Calculated properties

HfNi₄P₂ (P4₂/mnm, no. 136), r2SCAN lattice parameters and atomic positions
functional: GGA-PBEsol
ρ₀λ product along a (constant mean free path approximation): 12.4 ×10⁻¹⁶ Ω m²
ρλ along the c axis at constant λ: 11.1 ×10⁻¹⁶ Ω m²
ρ0λ from the directionally averaged conductivity in the constant-mean-free-path approximation: 12.0 ×10⁻¹⁶ Ω m²